At the r2SCAN+rVV10 with HSE06 band edges level, a film of InS(100) on CaZrO3(100), fit 2 shows a valence band discontinuity ΔEv (positive if higher in the film) of 1.53 eV and a conduction band discontinuity ΔEc (positive if higher in the film) of -2.22 eV. According to r2SCAN+rVV10 with HSE06 band edges, a film of ZnTe(110) on CuInSe2(101), fit 2 has a valence band discontinuity ΔEv (positive if higher in the film) of -0.110 eV and a conduction band discontinuity ΔEc (positive if higher in the film) of 1.18 eV. At the r2SCAN+rVV10 with HSE06 band edges level, a film of Si(100) on CaMoO4(001) shows a valence band discontinuity ΔEv (positive if higher in the film) of 3.67 eV and a conduction band discontinuity ΔEc (positive if higher in the film) of -0.0383 eV. According to r2SCAN+rVV10 with HSE06 band edges, a film of SrZn2As2(10-11) on orthorhombic BaTiO3(100) has a valence band discontinuity ΔEv (positive if higher in the film) of 3.44 eV and a conduction band discontinuity ΔEc (positive if higher in the film) of 1.01 eV. According to r2SCAN+rVV10 with HSE06 band edges, P21/c TaON(11-1) on P21/c HfO2(11-1) has a valence band discontinuity ΔEv (positive if higher in the film) of 1.08 eV and a conduction band discontinuity ΔEc (positive if higher in the film) of -1.51 eV. At the r2SCAN+rVV10 with HSE06 band edges level, a film of Ge(100) on MgSe(100) shows a valence band discontinuity ΔEv (positive if higher in the film) of 0.883 eV and a conduction band discontinuity ΔEc (positive if higher in the film) of -0.983 eV. At the r2SCAN+rVV10 with HSE06 band edges level, R-3c PrAlO3(10-11) on P42/mnm TiO2(101) (remark: 4f levels left out) shows a valence band discontinuity ΔEv (positive if higher in the film) of 0.117 eV and a conduction band discontinuity ΔEc (positive if higher in the film) of 2.19 eV. According to r2SCAN+rVV10 with HSE06 band edges, a film of monoclinic Ga2O3(100) on MgF2(100) has a valence band discontinuity ΔEv (positive if higher in the film) of 2.40 eV and a conduction band discontinuity ΔEc (positive if higher in the film) of -3.06 eV.